Q: What does r2SCAN ΔSCF on r2SCAN+rVV10 geometries give for a surface Ti atom (bonded to 5 N, and to O of the adsorbate; 0.1 Å below the adsorbate-free surface's top heavy atom) beside intact adsorbed iPrOH on clean TiN(100) surface (adsorbed at a surface density of 0.86 × 10¹⁴ per cm²) (remark: its lab check passed, but had no case like this)?
A: The Ti 2p3/2 binding energy shift relative to the substrate peak is 0.17 eV, the Ti 2p3/2 CLS in the initial-state approximation, relative to the substrate peak is 0.27 eV and the Ti 2p3/2 final-state shift vs. the substrate line is -0.10 eV.

Q: What does PBEsol ΔSCF on r2SCAN+rVV10 geometries give for a surface Ti atom (bonded to 7 Si, and to O and N of the adsorbate; 0.1 Å above the adsorbate-free surface's top heavy atom) beside intact adsorbed N2O on bare C54-TiSi2(001) (coverage 0.64 per nm²) (remark: its lab check passed, but had no case like this; the thin slab distorts; the surface is metastable, as it has a lower form; at best metastable, as a reacted form is lower)?
A: The Ti 2p3/2 binding energy shift relative to the substrate peak is 0.72 eV.